Calculated properties

the reaction Ir(CH2CHCHCH2)* + O* → Ir* + CH2CHCH(CH2)O* on Ir(111)
functional: harmonic transition-state theory on rev-vdW-DF2
remark: this method missed its lab check on barriers; the saddle is only one stage's, and another may be higher; a much lower path may exist; DFT didn't follow the whole path
log10 of the forward rate constant in site⁻¹ s⁻¹ at 200 °C and unit coverages: -7.8
log10 of the forward rate constant in site⁻¹ s⁻¹ at 300 °C and unit coverages: -4.2
log10 of the forward rate constant in site⁻¹ s⁻¹ at 400 °C and unit coverages: -1.7
300 °C reverse rate constant per site at unit coverages, log10(k/s⁻¹): 4.8

elementary step Mo(NO)* + * → Mo* + NO* on Mo(110)
functional: harmonic transition-state theory on rev-vdW-DF2
remark: this method missed its lab check on barriers; a ligand is bound by another atom than usual
decadic logarithm of the forward rate coefficient in s⁻¹ at 200 °C: 7.3
decadic logarithm of the forward rate coefficient in s⁻¹ at 300 °C: 8.3
decadic logarithm of the forward rate coefficient in s⁻¹ at 400 °C: 9.0

reaction CH3C(C)CHC(CH3)CH2O* + O* → CH3C(C)CHC(CH3)CHO* + OH* on the Ru(10-11) surface
functional: harmonic transition-state theory on RPBE//rev-vdW-DF2
log10 of the forward rate constant in site⁻¹ s⁻¹ at 200 °C and unit coverages: -0.1
log10 of the forward rate constant in site⁻¹ s⁻¹ at 300 °C and unit coverages: 2.3
log10 of the forward rate constant in site⁻¹ s⁻¹ at 400 °C and unit coverages: 4.0
300 °C reverse rate constant per site at unit coverages, log10(k/s⁻¹): 0.4

the reaction Rh(C2H4)2(Cp)* → Rh(C2H4)(Cp)* + C2H4* on Rh(111) precovered with 3.8 NH per nm², 1.57 nm² cell
functional: harmonic transition-state theory on r²SCAN+rVV10//rev-vdW-DF2
remark: the same calculation in rev-vdW-DF2 missed its lab check on clean surfaces' barriers; only an estimate, as no saddle converged; the slab's lower magnetic state isn't used; may be too fast, as any rise to the separated fragments isn't counted
decadic logarithm of the forward rate coefficient in s⁻¹ at 200 °C: 2.5
decadic logarithm of the forward rate coefficient in s⁻¹ at 300 °C: 4.7
decadic logarithm of the forward rate coefficient in s⁻¹ at 400 °C: 6.3

H atom transfer from adsorbed CH3CHCH3 to the Si-terminated C54-TiSi2(111) surface, leaving CH3CHCH2*
functional: harmonic transition-state theory on r²SCAN+rVV10//rev-vdW-DF2
remark: the same calculation in rev-vdW-DF2 missed its lab check on barriers
decadic logarithm of the forward rate coefficient in s⁻¹ at 200 °C: -1.5
decadic logarithm of the forward rate coefficient in s⁻¹ at 300 °C: 0.9
decadic logarithm of the forward rate coefficient in s⁻¹ at 400 °C: 2.6
300 °C reverse rate constant per site at unit coverages, log10(k/s⁻¹): 4.6